compound & symmetry & system & method & remark & result \\
\hline
amorphous 1:1:4 indium-gallium-zinc oxide & - & In atom (bonded to 7 O; to 6 O without the defect; 2.64 Å from the defect) at interstitial H (charge -1; as a hydroxyl; nearest metals Zn at 2.5 Å, In at 2.6 Å, Zn at 2.9 Å, In at 2.9 Å and Zn at 3.4 Å) & DFT-r2SCAN & such values missed their lab check, which had only other elements; a learned potential made the glass; metals trap two of the electrons, and in HSE06 such forms are almost never as stable as charge +1; includes a lasting rearrangement of the glass & indium-115 quadrupolar coupling C_Q 134 MHz; EFG tensor asymmetry 0.57 \\
amorphous Ga-Zn oxide (Ga:Zn = 1:1) & - & nearest metal to an H on metal at an O vacancy holding one H (charge -1; with two electrons trapped on metals) & LAK on r2SCAN geometries & such values missed their lab check; a learned potential made the glass; some sites may ionize in a larger cell; some sites include a lasting rearrangement of the glass & site-averaged magnitude of the ⁷¹Ga NMR quadrupolar coupling C_Q (11 such Ga sites) 17.9 MHz; lowest gallium-71 quadrupolar coupling magnitude C_Q across 11 sites where the atom is gallium 9.1 MHz; maximum absolute ⁷¹Ga quadrupolar coupling constant C_Q among 11 sites where that atom is Ga 30.0 MHz; site-to-site variation (1σ) in the magnitude of the ⁷¹Ga nuclear quadrupole coupling constant C_Q among 11 gallium sites 5.6 MHz \\
amorphous 2:1:3 indium-gallium-zinc oxide & - & O atom (bonded to 1 In and 3 Zn; 3.37 Å from the defect) at an O vacancy (charge +2; the missing O was bonded to 1 In, 1 Ga and 2 Zn; nearest metals Zn at 2.1 Å, Zn at 2.3 Å, In at 2.4 Å, Ga at 2.4 Å and Zn at 3.3 Å) & HSE06 on r2SCAN geometries & such values missed their lab check; a learned potential made the glass & C_Q(¹⁷O) 2.65 MHz \\
bare Cu(111) surface & - & C atom (bonded to H, 2 C and Ir; one of 5 alike) of intact adsorbed (1,3-cyclohexadiene)(methylcyclopentadienyl)iridium, coverage 0.67 per nm² & PBEsol ΔSCF on r2SCAN+rVV10 geometries & not checked against measurements; partly dissociated, with a bond stretched by over 18% & core-level C 1s binding-energy shift (relative to C bonded to H, 2 C and Ir in gaseous Ir(MeCp)(chd), a mean over 5 such atoms, after adding the adsorbate-free surface's work function) -0.73 eV \\
extra H₂O molecule, whole or dissociated into two OH groups, in amorphous In-Ga oxide (In:Ga = 1:5) & - & Fermi level at the conduction band minimum, against water vapour & HSE06 (relaxed in HSE06) & a learned potential made the glass; not checked against measurements, and a related check on crystals missed; without dispersion & standard deviation over sites beside voids of the formation energy, charge 0, as two hydroxyls 0.29 eV; site-to-site scatter (1σ) of the formation energy next to voids, q = 0, molecular 0.22 eV \\
diamond cubic elemental silicon & - & Ge-Au pair (Ge_Si–Au_Si), charge +1, spin 1, about Cs symmetry, nucleus: Si with 3 Si at 2.34 to 2.36 Å and 1 Au at 2.43 Å, 2.43 Å from the atom with the most spin & DFT-HSE06 & the ground state is unsure; the isotropic part lacks core polarization & ²⁹Si isotropic hyperfine coupling constant -43.7 MHz; ²⁹Si dipolar hyperfine coupling T (A∥ = a_iso + 2T) -16.7 MHz \\
ruthenium monoaluminide & Pm-3m & F atom adsorption on the (110) surface, unreconstructed, with the step along [1-11], on the vicinal (5 4 -1) surface with terraces 10.9 Å wide, one F per 10.3 Å of step, with F in the terrace's middle, bonded to 1 Al of the terrace & DFT-PBEsol & not checked against measurements; on a coarse k-mesh; may be a saddle & site energy referenced to the most favourable position at the centre of the terrace 0.03 eV \\
Ca- and Ta-codoped o-HfO2 (Pca2₁), Ca at 6.25% and Ta at 12.5% of the cation sublattice & - & stress-free, one quasi-random Hf26Ta4Ca2O64 cell, lowest unconstrained path found for polarization reversal in 32 formula units & HSE06 on r2SCAN+rVV10 geometries & - & theoretical band gap (at the transition state) 5.3 eV \\
surface reaction SiH2F2* → SiH2F* + F* over ZrSi2(021), Si-terminated, axes c < a < b & - & - & harmonic transition-state theory on optB88-vdW//rev-vdW-DF2 & the same calculation in rev-vdW-DF2 missed its lab check on barriers; DFT didn't follow the whole path & log10(k_1/s⁻¹), forward step, T = 200 °C 8.3; log10(k_1/s⁻¹), forward step, T = 300 °C 8.9; log10(k_1/s⁻¹), forward step, T = 400 °C 9.3; log10 of the site-normalized backward rate constant in s⁻¹ at unit coverages, 300 °C 2.4; common logarithm of the reaction probability per molecule striking the surface from the gas at 300 °C -4.2 \\
GaF3(01-12) at its sixfold site & - & reaction Ga* + 3 F* + 3 Sn(acac)2(g) → Ga vacancy + Ga(acac)3(g) + 3 SnF(acac)(g) at a top Ga atom (originally bonded to 6 F), 2.01 nm² cell & HSE06-D3(BJ)//r2SCAN+rVV10 & r2SCAN+rVV10 missed its lab check on which materials etch & net reaction energy per atom removed 2.26 eV \\
bulk crystalline Ga2O3 & C2/m & etch reaction 1/2 Ga2O3(s) + 3 HCl(g) + 2 PEt3(g) → GaCl3(PEt3)2(g) + 1.5 H2O(g) & r2SCAN+rVV10 & - & net reaction energy per atom removed -2.40 eV \\
cubic gallium monophosphide & - & Si-Si pair (Si_Ga–Si_Ga), charge +1, spin 1/2, about C2v symmetry, nucleus: Si with 4 P at 2.28 to 2.31 Å, part of the defect and with the most spin, mean of 2 alike & DFT-HSE06 & the isotropic part lacks core polarization & ²⁹Si isotropic hyperfine coupling constant -341 MHz; ²⁹Si dipolar hyperfine coupling T (A∥ = a_iso + 2T) -12.6 MHz \\
amorphous In-Ga oxide (In:Ga = 3:1) & - & O atom (bonded to 2 In and 1 Ga at 1.82 to 2.17 Å) (the higher in coupling of 2 such), defect-free, quenched sample 6 & LAK on r2SCAN geometries & such values missed their lab check; a learned potential made the glass & C_Q(¹⁷O) 5.84 MHz \\
otherwise clean Ge(001)-2×1 & - & reaction BCl* → B* + Cl* (decomposition of an adsorbed fragment; the group's Cl moves to a surface Ge atom that is bonded to its site) bridging neighbouring atoms of two dimers in one row (Ge and Ge), 2.56 nm² cell & RPBE//r2SCAN+rVV10 & r2SCAN+rVV10 missed its lab check on barriers; the reference surface relaxed to a lower form; the surface rearranged as it relaxed & forward reaction barrier, E_a,fwd 1.38 eV; ΔE‡_rev 0.89 eV \\
fluorinated monoclinic HfO2(-111) surface (18.3 F/nm²) & - & intact adsorbed CHF3, coverage 0.76 per nm² & r2SCAN on r2SCAN+rVV10 geometries & the surface is metastable, as it has a lower form & change in the vacuum energy level from the adsorbate-free to the adsorbate-covered surface -0.27 eV \\
non-crystalline Ga-Zn oxide of metal composition Ga:Zn = 1:2 & - & metal with a share of the trapped electrons at an O vacancy (charge 0) & HSE06 ΔSCF on r2SCAN geometries & not checked against measurements; a learned potential made the glass; some sites include a lasting rearrangement of the glass & average Zn 2p binding energy shift for 24 sites occupied by Zn, with respect to the Zn average in the defect-free film -0.04 eV; ΔE_B(Zn 2p) relative to the Zn average in the defect-free film (minimum of 24 Zn sites) -0.53 eV; shift in Zn 2p core-electron binding energy (ΔCEBE) from the Zn average of the film without defects, maximum of 24 zinc sites 0.51 eV; 1σ spread of the Zn 2p core-level binding-energy shift over 24 sites where that atom is Zn 0.27 eV; mean Zn 2p core-level binding-energy shift over the 4 sites bonded to 2 O (relative to the Zn mean in the defect-free film) 0.15 eV; mean Zn 2p core-level binding-energy shift over the 19 sites bonded to 3 O (relative to the Zn mean in the defect-free film) -0.10 eV \\